r²SCAN gives a Ga atom (bonded to 4 O; 3.46 Å from the defect) at interstitial H (charge -1; as H on metal; nearest metals Zn at 1.7 Å, In at 1.8 Å, Zn at 2.9 Å, In at 3.2 Å and Ga at 3.3 Å) in low-density a-InGaZnO4 (ρ = 4.75 g/cm³) (remark: not checked against measurements; a learned potential made the glass; usually not the lowest form at this charge; without the cell's charged background, about 0.2 eV higher per unit of positive charge; with the core hole its sign may differ) an initial-state contribution to the Ga 1s binding energy shift from the average over Ga atoms in the defect-free film of 0.06 eV and a Ga 1s binding energy shift in the initial-state approximation, relative to the same atom without the defect of -0.17 eV.